RhI + I⁻ channel of DEA to gaseous RhI2 / CCSD(T)//ωB97X-D3(BJ) (remark: not checked against measurements; a ground state's spin is unsure) / 0 K thermochemical limit for the reaction: -0.95 eV